PET-OMat-S (machine-learned potential) gives Hf5ZrO3 (space group P31m) a bulk modulus of 154 GPa.
HSE06+BSE predicts that N2H8AtCl (space group F-43m) has a refractive index at 589 nm with excitons of 1.971.
HISS predicts that Hf3InMn2 (space group No. 65) (remark: doubtful: a missing or small moment may come from starting with too little spin, or none; without LO-TO splitting) has a highest zone-center phonon of 248 cm-1.
PET-OMAD-S (machine-learned potential) gives Mg2CdZnO4 (space group R3m) an elastic constant C44 of 75.44 GPa, a Poisson's ratio (Hill average) of 0.277, a longitudinal speed of sound in a polycrystal of 6.698 km/s, a transverse speed of sound in a polycrystal of 3.720 km/s and an elastic Debye temperature of 566.4 K.
rVV10 predicts that BaGe4P4Sr (space group No. 10) has a shear modulus (Hill average) of 32.13 GPa, a Young's modulus (Hill average) of 77.67 GPa, an energy of mixing from SrGe2P2 and BaGe2P2 in the R-3m structure of 2.656 meV/atom and a Poisson's ratio (Hill average) of 0.209.
DFT-PBEsol predicts that Al4As2PSb (space group No. 111) has an elastic constant C13 of 52.61 GPa, an elastic constant C33 of 104.0 GPa, an elastic constant C44 of 48.24 GPa, a Poisson's ratio (Hill average) of 0.273, a Vickers hardness (empirical estimate) of 5.637 GPa and a longitudinal speed of sound in a polycrystal of 5.769 km/s.
r2SCAN+SOC predicts that AuCaGe (space group No. 194) has a formation energy of -0.7 eV/atom.
DFT-r2SCAN predicts that cubic niobium-tin (+1% uniaxial strain along [111]) has a lowest optical phonon at the zone centre (negative if imaginary) of 70.03 cm⁻¹.